First-principles data

r2SCAN+rVV10 gives a (10-1) slab of KGdGeS4 in #4 (terminated by Gd over S) a filled surface-state level above Ev of 0.36 eV and a half the trace of the surface stress tensor (tensile positive) of -0.3 N/m.